Calculated properties

According to r2SCAN+SOC, Ba2BeAs2 (space group #36) has a formation energy of -1.04 eV per atom.
At the r2SCAN+SOC level, Zr2CO (space group #166) shows a computed band gap of 0.00 eV.
At the PET-OMAD-S (machine-learned potential) level, LuTlTe2 (space group #166) shows a volume of 31.8 Å³ per atom.
According to r2SCAN, Cu2PbSTeSe (space group #4) has a volume of 25.2 Å³ per atom.
According to mBEEF, Cu4Sn (space group #87) (+1.6% isotropic strain within the (001) plane) has a density of states within about 0.2 eV of the Fermi level of 0.249 states/eV per atom and a mean in-plane stress, positive in tension of 1.480 GPa.
According to CHGNet 0.3.0 (machine-learned potential), Heusler ScCu2In (space group Fm-3m) (-1% biaxial strain in the (001) plane) has an energy relative to the unstrained cell of 0.044 meV/atom and a mean in-plane stress, positive in tension of -0.093 GPa.
According to HSE06, HfZrLi2 (space group #99) (with the lattice vectors of HfZrAg2) has a density of states within about 0.2 eV of the Fermi level of 0.562 states/eV per atom and a mean Fermi velocity of 4.382 10⁵ m/s.
According to r2SCAN+D3(BJ)-ATM, Cs2GeF2Cl4 (space group #139) has a computed band gap of 3.63 eV.
At the r2SCAN level, Sn2Ge5C (space group #35) shows a density of states within about 0.4 eV of the Fermi level of 0.134 states/eV per atom and a highest zone-centre vibration of the computed cell of 493.9 cm⁻¹.
At the PBEsol level, pyrite-type SiN2 (ε_biax = +2.4% in the (001) plane, all other strains zero) shows an energy relative to the unstrained cell of 21.41 meV/atom and a mean in-plane stress, positive in tension of 18.36 GPa.
At the PBEsol+SOC level, CaZnVO4 (space group Imma) shows a density of states within about 0.4 eV of the Fermi level of 0.284 states/eV per atom, a largest spin moment on one atom of 0.896 μB and a largest orbital moment on one atom, in size of 0.021 μB.
At the GAM level, Li4CaSb2 (space group #166) (remark: doubtful: it includes the strain energy of another functional's geometry) shows a formation energy of -0.37 eV per atom.